Computed values

The intrinsic SF on (111) in carbon (C) (Fd$\bar{3}$m) (under 2% tensile biaxial strain in the plane) was studied in HSE06 on r2SCAN geometries (remark: not checked against measurements), where its planar fault energy equals 426 mJ/m².
A surface Al atom (bonded to 2 Al, and to 2 O and Cl of the adsorbate; 1.2 Å above the adsorbate-free surface's top heavy atom) beside reacted MoO2Cl2 (split into ClMo (on Al), 2 × O (on Al) and Cl (on Al)) on bare Al(111) surface (coverage 0.91 per nm²) was studied in r2SCAN+rVV10 (remark: other products may be lower), where its length of the Al–Al bond equals 2.79 angstrom, its surface–adsorbate Al–O bond length equals 1.84 angstrom and its surface–adsorbate Al–Cl bond length equals 2.18 angstrom.
A free-standing 0.49 nm thick (11-20) film of Co (P63/mmc) (4 atomic layers) was studied in PBEsol, where its DOS at E$_F$ equals 1.23 states/(eV atom).
Within HISS, N on O's site in amorphous In-Ga-Zn oxide (In:Ga:Zn = 4:1:1) (Fermi level at the conduction band minimum, against ½N2 and ½O2) (remark: a learned potential made the glass; not checked against measurements, and a related check on crystals missed) is found to have a standard deviation of the site-dependent formation energy for the charge state q = +1 of 0.41 eV and a standard deviation of the site-dependent formation energy for the charge state q = -1 of 0.29 eV.
Within HSE06-D3(BJ)//r2SCAN+rVV10, the etch step (*O)3Si(OH) + HF(g) + H2O(g) → (*O)3SiF + H2O(g) + H2O(g) (HF replacing OH, with H2O as the proton's relay) on amorphous SiO2 with 4.1 OH per nm² (at a site where one Si atom starts bonded to O at 1.60, O at 1.63, O at 1.64, O at 1.64 Å, 1.45 nm² cell) (remark: not checked against measurements; one patch of a glass that a learned potential made; one site of one small amorphous model; the surface is metastable, as it has a lower form) is found to have a combined adsorption energy of the two reactant molecules before reaction (negative = exothermic) of -1.33 eV, an overall reaction energy, separated reactants to separated products of -0.29 eV, a reaction energy with products still adsorbed, relative to the separated reactants of -1.22 eV and a desorption energy of the two gaseous products together of 0.93 eV.
CH$_3$C(CH$_2$)(CH$_3$)N on Cl/Mo(110) at an Cl precoverage of 7.1 atoms/nm² (1.12 nm² cell) was studied in rev-vdW-DF2 (remark: the layer rearranges into a higher form than its reference, and a lower one may exist), where its q$_{ads}$ (Bader) equals -1.12 e, its change in surface work function after adsorption equals -0.18 eV and its highest unscaled harmonic adsorbate frequency ω$_{max}$ equals 3055 cm⁻¹.
the gas-phase dissociative ionization e⁻ + Si(OH)(OtBu)2 → Si(OtBu)2 + OH⁺ + 2 e⁻ was studied in B2GP-PLYP-D3(BJ)//ωB97X-D3(BJ) (remark: not checked against measurements), where its E$_{th}$ (thermochemical, 0 K) equals 16.38 eV.
Within r2SCAN, the (331)[1-10] symmetric tilt grain boundary in rutile SnO2 (remark: a lower structure may exist) is found to have a radius of the largest empty sphere, measured to the nearest atom center of 2.38 angstrom.
Within HISS + one-dimensional multiphonon theory with HSE06 coupling, manganese incorporated on the gallium sublattice in beta-gallia (C2/m) (on the Ga site with 6 O neighbours at a mean 2.00 Å, net spin 4 μB at charge 0 and 5 μB at charge -1) (remark: the host also self-traps holes; from an extrapolated curve; other routes probably dominate; such values missed their lab check badly, and real capture can be far faster) is found to have a σ$_p$(T = 300 K) for direct multiphonon capture of a hole at a defect of charge -1 of 2e-22 cm².
Within r2SCAN+rVV10, a parallel-plate capacitor of wurtzite-type GaN(0001) with both Al(111) plates grounded (8 cation planes thick, fcc Al strained to fit the film, single domain, planes counted from the interface that the polarization points away from) (remark: not checked against measurements; an electrode reconstructed; an interface reacted) is found to have an average cation Bader charge in cation layer 1 of 0.03 e, an average cation Bader charge in cation layer 2 of 1.61 e, an average cation Bader charge in cation layer 3 of 1.62 e, an average cation Bader charge in cation layer 4 of 1.62 e, an average cation Bader charge in cation layer 5 of 1.62 e and an average cation Bader charge in cation layer 6 of 1.62 e.
Within binary-encounter-Bethe (BEB) theory on Hartree-Fock orbitals with an ωB97M-V threshold, gaseous Ti(CF3)Cl3 (name: trichloro(trifluoromethyl)titanium) (remark: not checked against measurements; Hartree-Fock's electronic state may differ from DFT's) is found to have a maximum total electron ionization cross section σ$_{max}$ of 15.2 Å² and an electron energy E$_{max}$ at peak ionization cross section of 88 eV.
the gas-phase dissociative electron attachment e⁻ + SnH2Et → SnH2 + C2H5⁻ was studied in ωB97M-V//ωB97X-D3(BJ) (remark: not checked against measurements), where its E$_{th}$ (thermochemical, 0 K) equals 1.79 eV.